{"formula": "CsKWO2F4", "sg": "Cm", "case": "+3% biaxial strain in the (001) plane", "xc": "HSE", "computed E_g (direct) [eV]": 4.780}
{"formula": "La3LuO6", "sg": "P3m1", "xc": "vdW-DF2", "remark": "doubtful: it includes the strain energy of another functional's geometry", "formation energy per atom [eV atom⁻¹]": -3.8}
{"formula": "Ti2Al3", "sg": "Fdd2", "xc": "PET-OMAD-S (machine-learned potential)", "lowest optical phonon frequency at Γ (imaginary shown as negative) [1/cm]": 97.29}
{"formula": "hexagonal PtSn", "case": "under biaxial strain of +1.6% in the (11-20) plane", "xc": "GGA-PBEsol", "remark": "without LO-TO splitting", "highest-frequency Γ mode without LO–TO splitting [1/cm]": 176}
{"formula": "Ti4NiAu", "sg": "P4/mmm", "xc": "GGA-PBEsol", "V/N [Å^3/atom]": 15}
{"formula": "Mg2ZnCdPt2O8", "sg": "Imm2", "xc": "r²SCAN", "lowest optical phonon frequency at Γ (imaginary shown as negative) [1/cm]": 113.8, "ε_∞ (isotropic average)": 4.936, "long-wavelength index of refraction (isotropic average)": 2.222}
{"formula": "RbCrSe2", "sg": "I-4m2", "xc": "r²SCAN", "lowest optical phonon frequency at Γ (imaginary shown as negative) [1/cm]": 73.97}
{"formula": "VIr", "sg": "Cmcm", "xc": "r²SCAN", "D(E) averaged from about 0.2 eV below to about 0.2 eV above E_F [states/eV per atom]": 0.539}